First-principles data

We ran RPBE on arsenic volume diffusion in crystalline fcc copper (remark: the same calculation in r2SCAN missed its lab check) and found that its overall diffusion activation energy (migration plus any defect formation) is 1.43 eV.